compound, case, functional, remark, "initial-state average ICOHP of the back bonds to Si left unbroken, for surface Si that gains 1 added I neighbours [eV]", "mean ICOHP per intact Si–Si back bond in the modified surface, surface Si carrying 1 added I [eV]"
H-passivated Si(111) (one H per top Si atom) in which 7.8 H/nm² have been swapped for I, in-plane supercell area: 1.15 nm2, r²SCAN+rVV10, from a provisional projection, -5.55, -5.49